Calculated properties

When the (110) facet of fcc copper (t_film = 10.1 Å) is calculated with DFT-PBE, the density of states within about 0.2 eV of the Fermi energy is 0.306 states/eV per atom.
When the (100) facet of monoclinic ordered TiGe₀.₅Si₁.₅ [C2, monoclinic] (t_film = 8.5 Å) is calculated with DFT-r2SCAN, the density of states within about 0.2 eV of the Fermi energy is 0.416 states/eV per atom.
We ran DFT-PBEsol on the (010) facet of orthorhombic titanium palladium silicide TiPdSi₂ [Pmc2₁, orthorhombic] (t_film = 9.5 Å) and found that its density of states within about 0.2 eV of the Fermi energy is 0.563 states/eV per atom.
When the (100) facet of orthorhombic ordered W₀.₅Mo₀.₅GeSi [Cmmm, orthorhombic] (t_film = 7.0 Å) is calculated with DFT-PBE, the density of states within about 0.2 eV of the Fermi energy is 0.689 states/eV per atom.
When the (101̄0) facet of hexagonal titanium cobalt silicide TiCoSi [P6̄2m, hexagonal] (t_film = 10.4 Å) is calculated with DFT-PBE, the density of states within about 0.2 eV of the Fermi energy is 1.040 states/eV per atom.
In the lab, CoFe (Pm-3m) shows an ordered moment of 3 μB (B2, for Fe, ordered alloy, approximate value, polarised neutron diffraction). We ran DFT (LDA) on B2 CoFe and found that its density of states within about 0.2 eV of the Fermi energy is 0.858 states/eV per atom, its Fermi-surface average of vF is 3.360 10⁵ m/s, its degree of spin polarisation around EF is -60.04 % and its maximum local spin moment is 2.711 μB.
When a free-standing 2D crystal of monoclinic tantalum molybdenum selenide TaMoSe₄ [Cm, monoclinic] (2L) is calculated with DFT (LDA), the density of states within about 0.2 eV of the Fermi energy is 0.605 states/eV per atom.
When the (100) surface of alpha-ZrSi [Pnma] (13.9 Å film) is calculated with DFT-r2SCAN, the density of states within about 0.2 eV of the Fermi energy is 0.481 states/eV per atom.
We ran DFT-PBEsol on the (001) facet of orthorhombic ordered Hf₀.₄Ti₀.₆N [Immm, orthorhombic] (t_film = 7.6 Å) and found that its density of states within about 0.2 eV of the Fermi energy is 0.636 states/eV per atom.
When the (100) facet of tetragonal ordered Si₂.₅Ge₁.₅C [I4̄m2, tetragonal] (t_film = 5.4 Å) is calculated with rev-vdW-DF2, the density of states within about 0.2 eV of the Fermi energy is 0.407 states/eV per atom.
We ran DFT-PBEsol on the (110) facet of tetragonal NiW intermetallic [P4/mmm, tetragonal] (t_film = 11.2 Å) (remark: doubtful) and found that its density of states within about 0.2 eV of the Fermi energy is 0.915 states/eV per atom.
We ran DFT-PBE on the (010) facet of monoclinic GeNiPdSi [P2₁/m, monoclinic] (t_film = 3.4 Å) and found that its density of states within about 0.2 eV of the Fermi energy is 0.592 states/eV per atom.
When a (001)-oriented slab of Au₃Ag₂ intermetallic (roughly 7 Å in thickness, a {110} face of the cubic parent, outermost silver substituted with cadmium) is calculated with DFT-PBE, the density of states within about 0.2 eV of the Fermi energy is 0.420 states/eV per atom.
We ran DFT-PBE on the (101̄0) facet of trigonal Ti₃Ta₃Ru₄Cu₂ intermetallic [P3̄m1, trigonal] (t_film = 7.6 Å) and found that its density of states within about 0.2 eV of the Fermi energy is 0.863 states/eV per atom.
We ran RPBE on the (100) facet of B31 nickel monosilicide (t_film = 5.1 Å) and found that its density of states within about 0.2 eV of the Fermi energy is 0.756 states/eV per atom.
When the (112̄0) facet of trigonal CoCu₂ intermetallic [P3̄m1, trigonal] (t_film = 3.7 Å) is calculated with DFT-PBE, the density of states within about 0.2 eV of the Fermi energy is 0.822 states/eV per atom, the degree of spin polarisation around EF is -62.80 % and the maximum local spin moment is 1.884 μB.
When hexagonal CaEu intermetallic [P6̄m2, hexagonal] is calculated with DFT-r2SCAN (remark: doubtful), the density of states within about 0.2 eV of the Fermi energy is 0.936 states/eV per atom and the degree of spin polarisation around EF is 30.28 %.
We ran DFT-PBEsol on the (001) facet of lacunar spinel GaSe₈Ta₄ (t_film = 15.5 Å) and found that its density of states within about 0.2 eV of the Fermi energy is 0.373 states/eV per atom.
We ran PW91 on the (001) facet of orthorhombic titanium nickel silicide TiNiSi₂ [Pmmn, orthorhombic] (t_film = 4.8 Å) and found that its density of states within about 0.2 eV of the Fermi energy is 0.575 states/eV per atom.
We ran DFT-PBE on Ag3Zn [Pm-3m] (remark: doubtful) and found that its density of states within about 0.2 eV of the Fermi energy is 0.265 states/eV per atom.
We ran DFT-PBE on the (010) facet of orthorhombic GeSiZr [Fdd2, orthorhombic] (t_film = 11.4 Å) and found that its density of states within about 0.2 eV of the Fermi energy is 0.527 states/eV per atom.
When a (110)-oriented slab of Nb (niobium) (~12 Å thick, outermost Nb replaced by Mn) is calculated with DFT-PBE, the density of states within about 0.2 eV of the Fermi energy is 1.226 states/eV per atom, the degree of spin polarisation around EF is -20.53 % and the maximum local spin moment is 3.355 μB.
When the (112̄0) facet of rhombohedral Ga₂GeTe [R3m, rhombohedral] (t_film = 6.2 Å) is calculated with DFT (LDA) (remark: doubtful), the density of states within about 0.2 eV of the Fermi energy is 0.150 states/eV per atom.
We ran DFT-r2SCAN on cubic LuIn₃ intermetallic [Pm3̄m, cubic] and found that its density of states within about 0.2 eV of the Fermi energy is 0.413 states/eV per atom.
We ran WC on rock-salt scandium antimonide [Fm3̄m, cubic] and found that its density of states within about 0.2 eV of the Fermi energy is 0.184 states/eV per atom and its Fermi-surface average of vF is 6.558 10⁵ m/s.
When CdI2-type vanadium ditelluride is calculated with PBE+D3(BJ), the density of states within about 0.2 eV of the Fermi energy is 0.667 states/eV per atom, the Fermi-surface average of vF is 3.223 10⁵ m/s, the degree of spin polarisation around EF is 3.27 % and the maximum local spin moment is 0.732 μB.
We ran DFT-PBEsol on hexagonal TaP (tantalum phosphide) [P6̄m2, hexagonal] and found that its density of states within about 0.2 eV of the Fermi energy is 0.155 states/eV per atom.
We ran DFT-PBE on the (111) facet of cubic Sn (tin) [Fm3̄m, cubic] (t_film = 11.2 Å) and found that its density of states within about 0.2 eV of the Fermi energy is 0.558 states/eV per atom.
When the (0001) surface of hcp La [P63/mmc] (6.0 Å film) is calculated with DFT-PBEsol, the density of states within about 0.2 eV of the Fermi energy is 1.576 states/eV per atom.
We ran PW91 on AgAl [R-3m] and found that its density of states within about 0.2 eV of the Fermi energy is 0.338 states/eV per atom and its Fermi-surface average of vF is 10.25 10⁵ m/s.
When the (112̄0) facet of trigonal PtNiCuAl₂ intermetallic [P3m1, trigonal] (t_film = 8.1 Å) is calculated with DFT-PBE, the density of states within about 0.2 eV of the Fermi energy is 0.532 states/eV per atom.
When rock-salt hafnium nitride is calculated with DFT-PBE, the density of states within about 0.2 eV of the Fermi energy is 0.299 states/eV per atom and the Fermi-surface average of vF is 11.03 10⁵ m/s.